(100) TiGeSb surface (space group P4/nmm, No. 129), 7.4-Å-thick slab by SevenNet-0 (machine-learned potential) => surface energy σ 0.98 J/m2
galena (lead(II) sulfide) (space group Fm3̄m, No. 225), (001) surface, 11.8-Å-thick slab by PBEsol => surface energy σ 0.22 J/m2
(001) TaW₂Si₆ surface (space group Fmmm, No. 69), 20.7-Å-thick slab by LDA (remark: doubtful: it includes the strain energy of another functional's geometry) => surface energy σ 2.68 J/m2
(100) collapsed tetragonal Ca122 surface, 7.9-Å-thick slab by PBEsol (remark: doubtful) => surface energy σ 1.72 J/m2
(112̄0) LiNbO3-type magnesium metasilicate surface, 4.9-Å-thick slab by PBEsol (remark: doubtful: it includes the strain energy of another functional's geometry) => surface energy σ 1.42 J/m2
(112̄0) ordered In₀.₈Ga₀.₂P₀.₆Sb₀.₄ surface (space group R3m, No. 160), 4.3-Å-thick slab by PBEsol => surface energy σ 0.38 J/m2
(110) CsCl-type PdIn surface, 11.5-Å-thick slab by PBEsol => surface energy σ 0.94 J/m2
(100) Cs₅Sr₂Sb₃ surface (space group I4/mmm, No. 139), 8.8-Å-thick slab by SevenNet-l3i5 (machine-learned potential) => surface energy σ 0.12 J/m2
(110) gamma-titanium aluminide surface, 4.0-Å-thick slab by PBE => surface energy σ 1.70 J/m2
(010) MgCd₂Te₃ surface (space group Imm2, No. 44), 6.9-Å-thick slab by r²SCAN+rVV10 (remark: doubtful: it includes the strain energy of another functional's geometry) => surface energy σ 0.39 J/m2
(111) ordered Ca₀.₂₅Sr₀.₇₅ surface (space group Pm3̄m, No. 221), 6.8-Å-thick slab by SevenNet-l3i5 (machine-learned potential) => surface energy σ 0.11 J/m2
(112̄0) AuAgIn surface (space group R3m, No. 160), 4.7-Å-thick slab by MACE-MPA-0 (machine-learned potential) => surface energy σ 0.53 J/m2
(100) LaRhSi₃ surface (space group I4mm, No. 107), 8.5-Å-thick slab by PBE (remark: doubtful: it includes the strain energy of another functional's geometry) => surface energy σ 1.12 J/m2
(100) RuGeS surface (space group Pmn2₁, No. 31), 5.9-Å-thick slab by PBE => surface energy σ 1.27 J/m2
hcp Pd (space group P63/mmc), (10-10) surface, 14.4 Å film by revPBE => surface energy σ 1.17 J/m2 [experiment: Pd (fcc, Fm-3m): mean surface energy 2.1 J/m²]
(110) Na₂BrF surface (space group P4/mmm, No. 123), 14.0-Å-thick slab by PET-MAD-S 1.6 (machine-learned potential) => surface energy σ -0.07 J/m2
(0001) ferric sulfide surface (space group R3̄c, No. 167), 9.1-Å-thick slab by LDA (remark: doubtful: it includes the strain energy of another functional's geometry) => surface energy σ 1.66 J/m2
(101̄0) gallium(III) nitride surface, 5.5-Å-thick slab by revPBE+D3(BJ) (remark: doubtful: it includes the strain energy of another functional's geometry) => surface energy σ 2.14 J/m2
(112̄0) Al₂NP surface (space group P3m1, No. 156), 3.4-Å-thick slab by vdW-DF-C09 (remark: doubtful: it includes the strain energy of another functional's geometry) => surface energy σ 0.82 J/m2
(101̄0) w-boron nitride surface (space group P6₃mc, No. 186), 19.9-Å-thick slab by non-SCC DFTB+LJ (tight binding) => surface energy σ 1.17 J/m2
(112̄0) SrTiNi₂Sb₂ surface (space group R3m, No. 160), 6.5-Å-thick slab by PBE => surface energy σ 1.05 J/m2
O'3-NaNiO2 (space group C2/m), (100) surface, 7.5 Å film by PBEsol => surface energy σ 0.93 J/m2
CuAgInSn (space group P3m1), (11-20) surface, 8.5 Å film by PBEsol => surface energy σ 0.54 J/m2
(010) VRuO₄ surface (space group Cmmm, No. 65), 6.7-Å-thick slab by PET-MAD-S 1.6 (machine-learned potential) => surface energy σ 0.62 J/m2
(010) TiMo₂ surface (space group Fmmm, No. 69), 6.9-Å-thick slab by LDA (remark: doubtful: it includes the strain energy of another functional's geometry) => surface energy σ 2.96 J/m2
(112̄0) TaHgS₂ surface (space group R3̄m, No. 166), 6.6-Å-thick slab by PET-MAD-S 1.6 (machine-learned potential) => surface energy σ 0.52 J/m2
(010) ordered YSc₀.₅Ga₀.₅N₂ surface (space group Cm, No. 8), 6.5-Å-thick slab by r2SCAN => surface energy σ 1.50 J/m2
In2AlSb3 (space group I-4m2), (100) surface, 4.5 Å film by rSCAN (remark: doubtful: it includes the strain energy of another functional's geometry) => surface energy σ 0.41 J/m2
(100) Cd₂ZnTe₃ surface (space group I4̄m2, No. 119), 9.1-Å-thick slab by PET-MAD-S 1.6 (machine-learned potential) => surface energy σ 0.29 J/m2
1T-NiTe2 (space group P-3m1), (10-10) surface, 13.3 Å film by PBE => surface energy σ 0.44 J/m2
(100) VCoSi surface (space group Pnma, No. 62), 8.8-Å-thick slab by RPBE (remark: doubtful: it includes the strain energy of another functional's geometry) => surface energy σ 3.04 J/m2
YGaAl2N4 (space group C2/m), (010) surface, 4.6 Å film by LDA (remark: doubtful: it includes the strain energy of another functional's geometry) => surface energy σ 2.65 J/m2